| formula | space group | system | functional | result |
|---|---|---|---|---|
| Si3Ge2Sn | Imm2 | -2.4% uniaxial strain along [100], other dimensions held | DFT (LDA) | strain-induced change in total energy 6.625 meV/atom; uniaxial tensile stress (negative in compression) -4.045 GPa |
| ordered Mg0.25Zn0.75O | P3m1 | (11-20) in-plane biaxial strain of +1%, no out-of-plane cell relaxation | MACE-MPA-0 (machine-learned potential) | strain-induced change in total energy 2.115 meV/atom; ⟨σ_∥⟩ (tension positive) 2.677 GPa |
| SnPtSe4 | P-3m1 | +0.75% biaxial strain in the (0001) plane | r²SCAN+rVV10 | strain-induced change in total energy 1.271 meV/atom; ⟨σ_∥⟩ (tension positive) 1.081 GPa |
| FeCoNi | Imm2 | (001) in-plane biaxial strain of +2% | MEAM (force field) | strain-induced change in total energy 8.580 meV/atom; ⟨σ_∥⟩ (tension positive) 5.957 GPa |